[B3LYP-D4/C-PCM] H3PO4-promoted Si–N hydrolysis of the silicon nitride model cluster Si(NH2)3-NH2 in water, with 3 extra explicit water molecules and 1 M etchant, via an associative route (remark: this method missed its lab check; ωB97M-V's Si-N barriers are far below those from measured etch rates): free energy difference at 25 °C between the two points that fix the ωB97M-V barrier (upper minus lower) = 31.7 kJ/mol
[B3LYP-D4/C-PCM] aqueous cleavage of the Si-H bond of SiH(SiH3)2-H (a cluster model of silicon) by HF2⁻ with NH4⁺, 3 additional explicit water molecules, 1 M preassociated etchant, associative pathway (remark: this method missed its lab check): free energy difference at 25 °C between the two points that fix the ωB97M-V barrier (upper minus lower) = 98.7 kJ/mol